DFT results

the learned potential PET-MAD, at its own relaxed structure and not DFT's predicts that AsKTi (space group P4/nmm) has a MLIP-relaxed volume of 24.88 A^3/atom, a MLFF-predicted E_form after MLFF relaxation of -0.699 eV/atom and a MLIP energy above competing phases (MLIP-relaxed structures) of 120 meV atom⁻¹.
the learned potential PET-OMATPES, at its own relaxed structure and not DFT's predicts that Li4SrNi2N3 (space group R-3m) has a MLIP-relaxed volume of 12.48 A^3/atom, a MLFF-predicted E_form after MLFF relaxation of -0.439 eV/atom and a MLIP energy above competing phases (MLIP-relaxed structures) of 62 meV atom⁻¹.